formula & symmetry & functional & result \\
\hline
SrAgP & P63/mmc & r²SCAN & ab-plane effective electron mass 0.39 mₑ; m_e* along c 1.6 mₑ \\
K3NaPa2Se6 & C2/m & r2SCAN+rVV10 & electron effective mass along the b axis 8.8 mₑ; electron effective mass in a direction tilted 2 degrees from the c axis 17 mₑ \\
ordered Sr₀.₂₅Ca₀.₇₅Se & Cmmm, orthorhombic & r2SCAN+rVV10 & electron effective mass along the b axis 0.40 mₑ; electron mass parallel to the a-axis 0.42 mₑ; m_e* along c 0.42 mₑ \\
sodium lithium fluoride (Na₂LiF₃) & Immm, orthorhombic & r²SCAN & electron effective mass along the b axis 0.62 mₑ; electron mass parallel to the a-axis 0.64 mₑ; m_e* along c 0.65 mₑ \\
PdTeO3 & C2/m & r2SCAN+rVV10 & electron mass in a direction 4° away from the perpendicular to the b–c plane 0.58 mₑ; electron effective mass along the b axis 1.7 mₑ; electron effective mass in a direction tilted 4 degrees from the c axis 2.2 mₑ \\
Cs2Pa3ReO12 & R-3m & r²SCAN & ab-plane effective electron mass 5.8 mₑ; m_e* along c 23 mₑ \\
BaSnSi₃O₉ & P6̄c2, hexagonal & r²SCAN & ab-plane effective electron mass 0.58 mₑ; m_e* along c 0.44 mₑ \\
FeP2O6 & C2/c & r2SCAN+U & electron mass in a direction 22° away from the perpendicular to the b–c plane 18 mₑ \\
Sb₂O₂Se & I4/mmm, tetragonal & r²SCAN & ab-plane effective electron mass 0.17 mₑ; m_e* along c 0.37 mₑ \\
Cu2ZnGeSe2S2 & Pmn21 & r²SCAN & electron mass parallel to the a-axis 0.13 mₑ; m_e* along c 0.14 mₑ; electron effective mass along the b axis 0.18 mₑ \\
potassium scandium plutonium oxide (K₄ScPu₃O₈) & R3̄m, rhombohedral & r²SCAN & ab-plane effective electron mass 0.92 mₑ; m_e* along c 1.5 mₑ \\
Na3Ca2TaS6 & C2/m & r²SCAN & electron mass in a direction 3° away from the perpendicular to the b–c plane 0.98 mₑ; electron effective mass along the b axis 1.2 mₑ; electron effective mass in a direction tilted 3 degrees from the c axis 1.3 mₑ \\